4H-SiC [P63mc], La on C's site, 4H polytype, hexagonal (h) C site, charge +2, 1 unpaired electron, La relaxed off the site / PBEsol (partly with r²SCAN force constants) + T-matrix (remark: not checked against measurements; the defect's scattering is probably a little low; a charged defect's resonance can depend on the cell's size; leaves out scattering by the defect's spin or reorientation; from a small supercell, whose images affect the defect strongly; sensitive to a small gap between the defect's levels) / lowest phonon scattering resonance frequency (sharp or broad) from phase-shift analysis 2.5 THz
indium gallium zinc oxide (ZnInGaO₄) [R3m], Gd substituting for Ga, ordered model, neutral / PBEsol (partly with r²SCAN force constants) + T-matrix (remark: not checked against measurements; the real, disordered material conducts heat much less well) / lowest phonon scattering resonance frequency (sharp or broad) from phase-shift analysis 2.2 THz